Calculated properties

| Crystal | Space group | Case | Functional | Remark | Result |
|---|---|---|---|---|---|
| β-Si$_3$N$_4$ | P6$_3$/m, #176 | Ir interstitial defect, net spin 1 μB at charge +2 and 2 μB at charge +1 | hybrid DFT (HSE06) | a lower electronic state was found; the carrier changes its orbital on the way; from an extrapolated curve; such barriers missed their lab check, and real ones can be far lower | classical capture barrier from the configuration-coordinate curves (hole capture at charge +1) 0.03 eV |
| gas-phase dissociative electron attachment e⁻ + InMe2(SMe) → InMe2 + SMe⁻ | - | - | PBE0-D3(BJ)//ωB97X-D3(BJ) | not checked against measurements | thermochemical threshold energy at 0 K 1.37 eV |
| hydroxylated α-cristobalite SiO$_2$(101) with 4.9 single silanols per nm² | - | reaction O-Hf(C5H5)(NMe2)2* + NH3 → O-Hf(C5H5)(NH2)(NMe2)* + HNMe2 (co-reactant's ligand exchange; following O-H* + HfCp(NMe2)3 → O-Hf(C5H5)(NMe2)2* + HNMe2; the grafted Hf is bonded to one O of the surface), 1.63 nm² cell | r²SCAN+rVV10 | - | H-N distance at the transition state (a bond that the reaction forms) 1.29 Å; Hf-N distance at the transition state (a bond that the reaction forms) 2.32 Å; N-H distance at the transition state (a bond that the reaction breaks) 1.29 Å; Hf-N distance at the transition state (a bond that the reaction breaks) 2.22 Å; lower bound on the transition state's imaginary frequency 1196 cm-1 |
| layered hexagonal Zn$_{0.67}$Mg$_{0.33}$O, held flat, with Y substituted on 8.33% of cation sites and 4.17% of cation sites left vacant for charge compensation | - | stress-free, one quasi-random Zn26Mg16Y4O48 cell | r²SCAN+rVV10 | - | volume per cation site 22.83 Å³; c/a ratio 1.245 |
| (100) HfF$_4$ with one additional HfF$_4$ unit | - | ligand transfer F* + BCl3 → Cl* + BFCl2, which hands Cl to the added Hf atom (originally bonded to 6 F), 1.52 nm² cell | r²SCAN+rVV10 | this method missed its lab check on barriers; a higher saddle may lie on the way | activation barrier (from the adsorbed state) 0.58 eV; transition-state energy (relative to the separated reactants) -0.38 eV; reverse barrier (from the adsorbed products) 0.30 eV; overall barrier (largest rise from any state to a later one, desorption included) 0.61 eV |
| w-AlN:In with In at 41.7% of cation sites | - | stress-free, one quasi-random Al28In20N48 cell | DFT (PBEsol) | the same calculation in HSE06 missed its lab check | calculated band gap (counting any defect levels) 1.66 eV |
| diamond-cubic Ge | Fd$\bar{3}$m, #227 | H interstitial defect, at the measured lattice, charge -1, atom: Ge with 1 H at 1.66 Å and 4 Ge at 2.43 to 2.74 Å, 1.7 Å from the defect | HSE06 ΔSCF on r²SCAN geometries | such values missed their lab check; one k-point can split like atoms by about 0.3 eV | core-level Ge 2p binding-energy shift (relative to the perfect crystal) -0.48 eV |
| gaseous Ag(hfac)(PEt3) | - | hfac: hexafluoroacetylacetonato | PBE0-D3(BJ) | - | shortest Ag-O distance (centre to ligand) 2.180 Å; longest Ag-O distance (centre to ligand) 2.329 Å; Ag-P distance (centre to ligand) 2.318 Å; intrinsic atomic orbital charge on the central Ag 0.56 e; Bader charge on the central Ag 0.46 e |
| HBr on amorphous Al$_2$O$_3$ with 7.2 OH/nm² | - | coverage 0.90 per nm², intact | r²SCAN+rVV10 | one small patch, and a learned potential made the glass; the surface is metastable, as it has a lower form; at best metastable, as a reacted form is lower in r2SCAN+rVV10 | net Bader charge on the adsorbate -0.04 e; vacuum level shift on adsorption 0.38 eV |
| Si0.5Ge0.5(100), with OH on each dimer's Si and H on its Ge, on alternate sides of the row | - | C atom (in C2H6In; bonded to 3 H and In; one of 2 alike) of reacted InMe3 (split into C2H6In (on Ge and O) and CH3 (on Si)), coverage 0.82 per nm² | HSE06 ΔSCF on r²SCAN+rVV10 geometries | its lab check passed, but had no case like this; one random arrangement of the alloy; other products may be lower | core-level C 1s binding energy (from the vacuum level of the adsorbate-free surface, calibrated to one measured line) 287.97 eV |
| complex formation step C$_3$H$_4$N$_2$ + [In(C$_3$H$_4$N$_2$)(H$_2$O)$_5$]³⁺ ⇌ [In(C$_3$H$_4$N$_2$)$_2$(H$_2$O)$_4$]³⁺ + H$_2$O in aqueous medium | - | ligand, in any protonation state: pyrazole | r²SCAN-D4/SMD//B3LYP-D4 with no outer waters | the same calculation in ωB97M-V/SMD missed its lab check; the method's mean absolute error on like measurements is 8.8 log units; a structure keeps a stray imaginary mode | log10 of the binding constant at 25 °C 2.7 |
| electron-impact ion-pair formation from gas-phase SnH(OH)3 giving Sn(OH)3⁺ and H⁻ | - | - | B2GP-PLYP-D3(BJ)//ωB97X-D3(BJ) | not checked against measurements | thermochemical threshold energy at 0 K 10.50 eV |
| bare (110)-oriented molybdenum surface | - | O atom (bonded to H and C, and to 2 Mo of the surface) of intact adsorbed EtOH, coverage 0.89 per nm² | RPBE ΔSCF on r²SCAN+rVV10 geometries | - | core-level O 1s binding energy (from the Fermi level, calibrated to one measured line) 533.74 eV |
| diamond cubic Si | Fd-3m | Ga on Si's site next to interstitial Fe, charge +1, spin 2, about Cs symmetry, nucleus: Si with 3 Si at 2.35 to 2.40 Å, 1 Ga at 2.49 Å and 1 Fe at 2.62 Å, 2.62 Å from the atom with the most spin, mean of 2 alike | PBEsol on HSE06 geometries | the isotropic part lacks core polarization | isotropic ²⁹Si hyperfine coupling a -6.32 MHz; axial ²⁹Si hyperfine coupling b (A∥ = a + 2b) -2.74 MHz |
| H$_3$PO$_4$-induced splitting of the Si–N bond in a water-solvated silicon nitride cluster (Si(NH$_2$)F$_2$-NHSiH$_3$) | - | 3 further explicit waters, etchant at 1 mol/L, associative path | ωB97M-V/C-PCM//B3LYP-D4 | this method missed its lab check; in ωB97M-V/SMD it lies below a neighboring minimum, so is no barrier from that side | Gibbs energy of the third transition state relative to the separated reactants (H transfer, 25 °C) -18.6 kJ/mol; Gibbs energy of the fourth transition state relative to the separated reactants (2 H transfers, 25 °C) -42.7 kJ/mol |
| reduced-density amorphous InGaZnO$_4$ (ρ = 4.75 g cm⁻³) | - | In atom (bonded to 5 O; 2.96 Å from the defect) at interstitial H (charge +1; as a hydroxyl; nearest metals In at 2.6 Å, In at 2.6 Å, In at 3.0 Å, Ga at 3.0 Å and Zn at 3.3 Å) | DFT (r2SCAN) | such values missed their lab check, which had only other elements; a learned potential made the glass | quadrupole coupling C_Q of ¹¹⁵In 256 MHz; field-gradient asymmetry η 0.88 |
| single HF molecule on suspended single-layer h-BN containing a one-ring, six-atom vacancy with 6 singly H-terminated edge atoms | - | at the transition state for passing through | HSE06-D3(BJ) on r²SCAN+rVV10 geometries | - | calculated gap between the filled and empty levels at Γ (in a periodic sheet of 72 atoms) 5.38 eV |
| InAs | F$\bar{4}$3m, #216 | Te substituting for As at the (110) antiphase boundary, after sliding sideways from the ideal structure, charge +1 | DFT (r2SCAN) | - | Bader charge of Te (on the site nearest the fault plane) -0.41 e; distance from Te to its nearest atom (on the site nearest the fault plane) 2.634 Å; Bader charge of Te (far from the fault) -0.67 e; distance from Te to its nearest atom (far from the fault) 2.889 Å |
| reaction NiCl* → Ni* + Cl* on Ni-terminated δ-Ni2Si(100) (axes b < a < c) | - | - | harmonic transition-state theory on rev-vdW-DF2 | this method missed its lab check on barriers | log10 of the forward rate constant in s⁻¹ (200 °C) 9.9; log10 of the forward rate constant in s⁻¹ (300 °C) 10.3; log10 of the forward rate constant in s⁻¹ (400 °C) 10.7; log10 of the backward rate constant in s⁻¹ (300 °C, per site at unit coverages) 11.5 |
| the reaction Ir(acac)3* → Ir(CH3C(O)CC(CH3)O)(acac)2* + H* on Ir(211) | - | acac: acetylacetonate | r²SCAN+rVV10//rev-vdW-DF2 | the same calculation in rev-vdW-DF2 missed its lab check | activation barrier from the adsorbed reactant 0.43 eV; energy of the transition state relative to the gas-phase reactant -3.56 eV |
| model native oxide of Cu: Cu$_2$O(100), bridging OH coverage 5.6 per nm² | - | HfCl4 adsorbed on a full inhibitor layer of acetic acid (bound by AcOH + OH* → C2H3O2* + H2O; 5.6 per nm²), less one molecule per cell,, 1.43 nm² cell | transition-state theory on optB88-vdW//r²SCAN+rVV10 | not checked against measurements; with estimated vibrations | Arrhenius activation energy of molecular desorption (250 °C) 1.65 eV; log10 of the rate constant of molecular desorption in s⁻¹ (150 °C) -2.3; log10 of the rate constant of molecular desorption in s⁻¹ (250 °C) 1.5; log10 of the rate constant of molecular desorption in s⁻¹ (350 °C) 4.0 |
| aqueous equilibrium [MnF4(H2O)2]⁻ + F⁻ ⇌ [MnF5]²⁻ + 2 H2O | - | - | ωB97M-V/SMD//B3LYP-D4 with no outer waters | this method missed its lab check; the method's mean absolute error on like measurements is 8.1 log units | log10 of the binding constant at 25 °C 8.5; standard Gibbs energy of reaction at 25 °C -48.5 kJ/mol |
| the gas-phase dissociation Cu(OtBu) → Cu + OtBu | - | - | r²SCAN-D4//ωB97X-D3(BJ) | not checked against measurements | bond dissociation energy at 0 K 2.65 eV |
| bromine abstraction from adsorbed Al(CH$_3$CH(CH$_2$)CH$_3$)3Br by the aluminum-terminated (110) face of gamma-TiAl to leave Al(CH$_3$CH(CH$_2$)CH$_3$)3 and Br on the surface | - | - | harmonic transition-state theory on r²SCAN+rVV10//rev-vdW-DF2 | the same calculation in rev-vdW-DF2 missed its lab check on barriers; only an estimate, as no saddle converged; the slab's lower magnetic state isn't used | log10 of the forward rate constant in s⁻¹ (200 °C) 8.4; log10 of the forward rate constant in s⁻¹ (300 °C) 9.3; log10 of the forward rate constant in s⁻¹ (400 °C) 9.9; log10 of the backward rate constant in s⁻¹ (300 °C, per site at unit coverages) 10.1 |
| orthorhombic Hf0.5Zr0.5O2(100) on amorphous Al2O3 | - | O atom (bonded to 2 Al at 1.77 to 1.93 Å and 1 Zr at 2.15 Å; 2.4 Å from the defect's centre; 1.0 Å into the amorphous Al2O3 from the interface) at interstitial H (charge -1; 2.3 Å into the amorphous Al2O3 from the interface) in a stack | hybrid DFT (HSE06) | one small model of the interface; the alloy is an ordered stand-in; includes a wider rearrangement of the stack; atoms move off their sites | intrinsic-atomic-orbital (IAO) charge of O (ground state) -0.86 e |
| LuNi$_4$B | P6/mmm, #191 | (10-11) top surface, current along [-12-10], single crystal with fully diffuse surfaces | r²SCAN + a Boltzmann size-effect model | not checked against measurements; its bulk resistivity comes from a calculation that missed its lab check | square-wire resistivity at 295 K (5 nm wide) 61.2 μΩ cm; square-wire resistivity at 295 K (10 nm wide) 44.3 μΩ cm; square-wire resistivity at 295 K (20 nm wide) 35.4 μΩ cm |
| NiAl | Pm$\bar{3}$m, #221 | (6 $\bar{1}$ 1) surface plane, unreconstructed, vicinal to Al-ended (100), third lowest-energy edge termination in PBEsol at midway chemical potentials, whose least coordinated atom is Al with 4 neighbours, with 1 more Al atom per period than the crystal and its terraces would have | LDA on rescaled PBEsol geometries | not checked against measurements | work function 4.30 eV |
| gaseous InH(OMe) | - | name: hydrido(methoxo)indium | ωB97X-D3(BJ) | - | Hirshfeld charge on the In atom 0.44 e; Hirshfeld charge on the lone H on the central In -0.12 e; Hirshfeld charge on the methoxo ligand -0.32 e; Hirshfeld spin population on the In atom 0.69; Hirshfeld spin population on the lone H on the central In 0.18; Hirshfeld spin population on the methoxo ligand 0.13 |
| gaseous TaCl4 | - | - | PBE0-D3(BJ) | - | dipole moment 0.00 D; HOMO energy -5.84 eV; calculated HOMO-LUMO gap 2.72 eV; zero-point energy 12.6 kJ/mol; standard entropy at 298 K 382 J/(mol K) |
| vapor-phase elimination of atomic H from CH$_2$ to give CH | - | - | ωB97M-V//ωB97X-D3(BJ) | not checked against measurements | bond dissociation energy at 0 K 4.29 eV |
| monoclinic ZrO$_2$ | - | S substitutional on O, on the O site with 3 Zr neighbours at a mean 2.09 Å, net spin 1 μB at charge +3 and 0 μB at charge +2, in a metastable form at charge +2 | hybrid DFT (HSE06) | it has rearranged away from the named sites; one charge is never the lowest (negative U); such energies were too low in their lab check | vertical emission energy if radiative (electron capture at charge +3) 3.11 eV; vertical photoionization energy (electron release from charge +2) 5.21 eV |
| hydroxylated MgO(111), with 13.1 bridging OH per nm² | - | - | HSE06//r²SCAN+rVV10 | a thin slab's edges, which may be those of its other face | valence band maximum relative to the vacuum level -4.51 eV |